DFT results

Formula; System; Functional; Remark; Result
ferroelectric Pca2_1 ZrO2(001) film sandwiched between Ru(0001) electrodes under short-circuit conditions; 8 cation planes thick, hcp Ru strained to fit the film, abrupt single-domain model, polarization counted from cubic fluorite, polarized from bottom to top, with one O moved from the film's outermost layer into the electrode at the top interface, one per 80 Å², neutral cell; r2SCAN+rVV10; "this method missed its lab check; the electrode is strained by up to 5.5%; includes a slide or shear of the stack"; energy to remove that O from the film and insert it into the electrode 4.19 eV
regular bond between Al and O near the interface of amorphous Al2O3 on (001) SnO; 0.4 Å into the amorphous Al2O3 from interface 1, total charge 0, reaction: Al-O + H2O → Al-OH + H-O; r2SCAN+rVV10 + harmonic transition-state theory; "one path at one site in one model; may include a change elsewhere in the stack; only H's modes are counted, with one too many at the saddle; no tunnelling; not checked against measurements"; "ratio of forward rate constants for H and D, k_f(H)/k_f(D), at 125 °C 1.7; ratio of forward rate constants for H and D, k_f(H)/k_f(D), at 400 °C 1.4; kinetic isotope effect on the reverse rate constant, k_H/k_D, at 125 °C 1.6; kinetic isotope effect on the reverse rate constant, k_H/k_D, at 400 °C 1.3"